First-principles data

| compound | symmetry | system | functional | remark | result |
|---|---|---|---|---|---|
| TiCoP(2 1 0) | Pnma | - | r²SCAN | on (210), next to Co and Ti | r2SCAN N2(g) dissociative chemisorption barrier 1.21 eV; energy barrier for N2 dissociation from the molecularly adsorbed state (r²SCAN) 2.02 eV; ETS for N2 dissociation in r2SCAN 1.210 eV; adsorption energy ΔE_ads of N2 dissociated into neighboring fragments, calculated with r2SCAN 1.03 eV |
| VAl12 | P63/m | (0001) surface | r²SCAN | on (0001), next to Al and V | r2SCAN N2(g) dissociative chemisorption barrier 0.38 eV; energy barrier for N2 dissociation from the molecularly adsorbed state (r²SCAN) 1.02 eV; ETS for N2 dissociation in r2SCAN 0.38 eV; adsorption energy ΔE_ads of N2 dissociated into neighboring fragments, calculated with r2SCAN -2.48 eV |
| CaThSi2(0 0 1) | C2/c | - | r²SCAN | on (001) | r2SCAN N2(g) dissociative chemisorption barrier 0.00 eV |